DFT results

- hydroxylated hexagonal La2O3(0001), with 10.0 OH per nm², C atom (in C4H13HfN2O; bonded to 3 H and N; one of 4 alike) of the adsorbed product of the step O-Hf(NMe2)3* + H2O → O-Hf(NMe2)2(OH)* + HNMe2 (earlier: Hf(NMe2)4 binds at O-H and loses NMe2 as HNMe2), coverage 0.83 per nm²: r²SCAN ΔSCF on r²SCAN+rVV10 geometries (remark: not checked against measurements; one of several forms of this termination; the surface is metastable, as it has a lower form; the product may have lower forms) initial-state part of the C 1s shift (relative to C bonded to 3 H and N in gaseous Hf(NMe2)4, a mean over 8 such atoms) -1.03 eV
- bare Cu2O(111) surface, C atom (bonded to O and 2 C) of intact adsorbed hexafluoroacetylacetone (enol), θ = 0.81 nm⁻²: r²SCAN ΔSCF on r²SCAN+rVV10 geometries (remark: not checked against measurements; another termination may be more stable; the surface is metastable, as it has a lower form; includes a rearrangement of the slab; at best metastable, as a reacted form is lower) initial-state part of the C 1s shift (relative to C bonded to O and 2 C in gaseous Hhfac, 1.31, 1.36 and 1.52 Å from its heavy neighbours) -0.52 eV
- NH/TiN(111) (1 ML, bulk-continuation N sites), C atom (bonded to 3 H and O; one of 4 alike) of intact adsorbed Hf(OMe)4, θ = 1.08 nm⁻²: r²SCAN ΔSCF on r²SCAN+rVV10 geometries (remark: not checked against measurements; an idealized termination) initial-state part of the C 1s shift (relative to C bonded to 3 H and O in gaseous Hf(OMe)4, after adding the adsorbate-free surface's work function) -1.95 eV
- dried amorphous SiO2, with strained, exposed Si and 1.4 free OH per nm², C atom (in CH3O; bonded to 3 H and O) of reacted SiPh(OMe)3 (split into C8H11O2Si (on O) and CH3O (on Si)), coverage 0.69 per nm²: r²SCAN ΔSCF on r²SCAN+rVV10 geometries (remark: not checked against measurements; one small patch, and a learned potential made the glass; the surface is metastable, as it has a lower form; other products may be lower) initial-state part of the C 1s shift (relative to C bonded to 3 H and O in gaseous SiPh(OMe)3) 0.07 eV
- clean Mo(110) surface, C atom (bonded to 2 H, C and P) of intact adsorbed BuPO3H2, θ = 0.65 nm⁻²: r²SCAN ΔSCF on r²SCAN+rVV10 geometries (remark: not checked against measurements) initial-state part of the C 1s shift (relative to C bonded to 2 H, C and P in gaseous BuPO3H2, after adding the adsorbate-free surface's work function) 1.47 eV
- corundum (Al2O3), complex of a carbon-for-oxygen substitution and a zirconium-for-aluminum substitution, charge +1, atom: C with 1 O at 1.71 Å, 3 Al at 1.97 to 2.03 Å and 1 Zr at 2.16 Å, part of the defect: r²SCAN ΔSCF (remark: such values missed their lab check) initial-state part of the C 1s shift (relative to C on Al's site at charge +1) -7.66 eV
- clean Ir(111) surface, C atom (in C8H20N2Si; bonded to 3 H and C; one of 4 alike) of reacted SiH2(NEt2)2 (split into C8H20N2Si (on Ir) and 2 × H (on Ir)), θ = 0.63 nm⁻²: r²SCAN ΔSCF on r²SCAN+rVV10 geometries (remark: not checked against measurements; other products may be lower) initial-state part of the C 1s shift (relative to C bonded to 3 H and C in gaseous SiH2(NEt2)2, after adding the adsorbate-free surface's work function) 1.57 eV
- bare W(110), C atom (bonded to 2 H and 2 C; C-C 1.52 Å) of intact adsorbed BuSH, coverage 0.88 per nm²: r²SCAN ΔSCF on r²SCAN+rVV10 geometries (remark: not checked against measurements; at best metastable, as a reacted form is lower) initial-state part of the C 1s shift (relative to C bonded to 2 H and 2 C in gaseous BuSH, 1.52 and 1.53 Å from its heavy neighbours, after adding the adsorbate-free surface's work function) 0.93 eV
- clean (10-10) surface of wurtzite ZnO, C atom (in C5HF6O2; bonded to O and 2 C; one of 2 alike) of reacted hexafluoroacetylacetone (enol) (split into C5HF6O2 (on Zn) and H (on O)), θ = 0.75 nm⁻²: r²SCAN ΔSCF on r²SCAN+rVV10 geometries (remark: not checked against measurements; other products may be lower) initial-state part of the C 1s shift (relative to C bonded to O and 2 C in gaseous Hhfac, a mean over 2 such atoms) -0.37 eV